According to DFT (r2SCAN), Cu3SbS4 [I-42m] (in the unit cell of Cu3SbSe4) has an average nearest-neighbor distance of 2.434 angstrom and an average of the 4 shortest interatomic distances from the S site of 2.451 angstrom.
At the DFT (r2SCAN) level, Lu2Y2GaN5 [R-3m] (on the lattice of Lu2In2GaN5) shows an average nearest-neighbor distance of 2.292 angstrom and an average of the 6 shortest interatomic distances from the Y site of 2.362 angstrom.
At the DFT (r2SCAN) level, In2Ga2P3As [R3m] (in the unit cell of In2Ga2P3Sb) shows an average nearest-neighbor distance of 2.501 angstrom and an average of the 4 shortest interatomic distances from the As site of 2.522 angstrom.
At the DFT (r2SCAN) level, CaRu2P2 [I4/mmm] (in the unit cell of CaCo2P2) shows an average nearest-neighbor distance of 2.403 angstrom and an average of the 4 shortest interatomic distances from the Ru site of 2.263 angstrom.
According to DFT (r2SCAN), sodium metaborate [I-42d] (in the unit cell of AgBO2) has an average nearest-neighbor distance of 1.727 angstrom and an average of the 4 shortest interatomic distances from the Na site of 2.352 angstrom.
According to DFT (r2SCAN), hexagonal delafossite YCuO2 ([0001] axis strained by +1.6%, remaining dimensions unchanged) has an average nearest-neighbor distance of 1.944 angstrom, a shortest Cu–X distance (X in the first shell) of 1.827 angstrom and a maximum distance from Cu to its first-shell neighbors of 1.827 angstrom.
According to DFT (r2SCAN), YAg4Al [F-43m] (on the lattice of YAg4In) has an average nearest-neighbor distance of 2.925 angstrom and an average of the 16 shortest interatomic distances from the Al site of 3.281 angstrom.
At the DFT (r2SCAN) level, ScZrP [P4/nmm] (in the unit cell of ScTiP) shows an average nearest-neighbor distance of 2.585 angstrom and an average of the 8 shortest interatomic distances from the Zr site of 2.684 angstrom.
According to hybrid DFT (HSE06), GaInS2 [R3m] (in the unit cell of ScInS2) has an average nearest-neighbor distance of 2.601 angstrom and an average of the 6 shortest interatomic distances from the Ga site of 2.535 angstrom.
According to DFT (r2SCAN), SrCu2In2 [I4/mmm] (in the unit cell of SrIr2In2) has an average nearest-neighbor distance of 2.764 angstrom and an average of the 5 shortest interatomic distances from the Cu site of 2.674 angstrom.
According to DFT (r2SCAN), Ba2AlSi3 [Imm2] (in the unit cell of Ca2AlSi3) has an average nearest-neighbor distance of 2.614 angstrom and an average of the 12 shortest interatomic distances from the Ba site of 3.197 angstrom.
At the DFT (r2SCAN) level, Sn5S2Se3 [I4/mmm] (in the unit cell of Pb5S2Se3) shows an average nearest-neighbor distance of 2.840 angstrom and an average of the 6 shortest interatomic distances from the Sn site of 3.050 angstrom.
According to DFT (PBEsol), SrMn2NAs [Cmcm] (on the lattice of CaMn2NAs) has an average nearest-neighbor distance of 2.068 angstrom and an average of the 4 shortest interatomic distances from the Sr site of 2.584 angstrom.
At the DFT (r2SCAN) level, WGe2 [I4/mmm] (+2% biaxial strain in the (001) plane, other dimensions held) shows an average nearest-neighbor distance of 2.678 angstrom, a shortest W–X distance (X in the first shell) of 2.738 angstrom and a maximum distance from W to its first-shell neighbors of 2.766 angstrom.
At the DFT (r2SCAN) level, FePd2Cu [P4/mmm] (+1.5% uniaxial strain along [001], other dimensions held) shows an average nearest-neighbor distance of 2.652 angstrom, a shortest Cu–X distance (X in the first shell) of 2.651 angstrom and a maximum distance from Cu to its first-shell neighbors of 2.765 angstrom.
According to DFT (r2SCAN), Li2Mg2TlGaO6 [C2] (under biaxial strain of +1.5% in the (001) plane, other dimensions fixed) has an average nearest-neighbor distance of 2.070 angstrom, a shortest Li–X distance (X in the first shell) of 2.095 angstrom and a maximum distance from Li to its first-shell neighbors of 2.385 angstrom.
At the DFT (r2SCAN) level, Ta2CN [P3m1] (under biaxial strain of -3% in the (0001) plane, other dimensions fixed) shows an average nearest-neighbor distance of 2.000 angstrom, a shortest N–X distance (X in the first shell) of 1.995 angstrom and a maximum distance from N to its first-shell neighbors of 2.065 angstrom.
According to DFT (r2SCAN), Ag2ZnSe4 [I41/a] (on the lattice of Ag2CdSe4) has an average nearest-neighbor distance of 2.547 angstrom and an average of the 8 shortest interatomic distances from the Zn site of 2.933 angstrom.
At the DFT (r2SCAN) level, CaNiAgSi2 [I-4m2] (on the lattice of CaNiCuSi2) shows an average nearest-neighbor distance of 2.473 angstrom and an average of the 4 shortest interatomic distances from the Ag site of 2.380 angstrom.
According to DFT (r2SCAN), Al6P5As [C222] (+2.4% uniaxial strain along [010], other dimensions held) has an average nearest-neighbor distance of 2.397 angstrom, a shortest Al–X distance (X in the first shell) of 2.390 angstrom and a maximum distance from Al to its first-shell neighbors of 2.453 angstrom.
At the DFT (r2SCAN) level, SnSi7 [I-42m] (in the unit cell of GeSi7) shows an average nearest-neighbor distance of 2.336 angstrom and an average of the 4 shortest interatomic distances from the Sn site of 2.515 angstrom.
At the DFT (r2SCAN) level, MgZnSe2 [P-4m2] (under biaxial strain of +2.25% in the (001) plane, other dimensions fixed) shows an average nearest-neighbor distance of 2.531 angstrom, a shortest Mg–X distance (X in the first shell) of 2.592 angstrom and a maximum distance from Mg to its first-shell neighbors of 2.592 angstrom.
According to DFT (r2SCAN), stannite Cu2ZnGeSe4 [I-42m] (-3.6% uniaxial strain along [100], other dimensions held) has an average nearest-neighbor distance of 2.376 angstrom, a shortest Se–X distance (X in the first shell) of 2.363 angstrom and a maximum distance from Se to its first-shell neighbors of 2.442 angstrom.
At the DFT (r2SCAN) level, WRu3 [P6_3/mmc] (in the unit cell of TaRu3) shows an average nearest-neighbor distance of 2.700 angstrom and an average of the 12 shortest interatomic distances from the W site of 2.739 angstrom.
According to DFT (PBEsol), KBaRu2O6 [Pmmm] (remark: doubtful) has an average nearest-neighbor distance of 2.109 angstrom.
At the DFT (r2SCAN) level, MoNi2 [Cmcm] (in the unit cell of MoRh2) shows an average nearest-neighbor distance of 2.640 angstrom and an average of the 12 shortest interatomic distances from the Ni site of 2.718 angstrom.
According to DFT (PBEsol), PtCu2Al [I-4m2] (in the unit cell of PtNi2Al) has an average nearest-neighbor distance of 2.568 angstrom and an average of the 12 shortest interatomic distances from the Cu site of 2.589 angstrom.
At the hybrid DFT (HSE06) level, Cs2SnCl2I2 [I4/mmm] (under biaxial strain of +1.6% in the (100) plane, other dimensions fixed) shows an average nearest-neighbor distance of 3.216 angstrom, a shortest Sn–X distance (X in the first shell) of 2.819 angstrom and a maximum distance from Sn to its first-shell neighbors of 2.864 angstrom.
According to DFT (r2SCAN), InGaSbP [P4/nmm] (in the unit cell of InGaSbAs) has an average nearest-neighbor distance of 2.701 angstrom and an average of the 10 shortest interatomic distances from the P site of 3.227 angstrom.
At the DFT (r2SCAN) level, TaNiCu2 [P4/mmm] (in the unit cell of TaNiAl2) shows an average nearest-neighbor distance of 2.591 angstrom and an average of the 4 shortest interatomic distances from the Cu site of 2.517 angstrom.
At the DFT (r2SCAN) level, MoCo2 [Immm] (under biaxial strain of +3% in the (001) plane, other dimensions fixed) shows an average nearest-neighbor distance of 2.555 angstrom, a shortest Co–X distance (X in the first shell) of 2.555 angstrom and a maximum distance from Co to its first-shell neighbors of 2.674 angstrom.
According to DFT (r2SCAN), WV2 [Fd-3m] (on the lattice of TaV2) has an average nearest-neighbor distance of 2.657 angstrom and an average of the 16 shortest interatomic distances from the W site of 2.979 angstrom.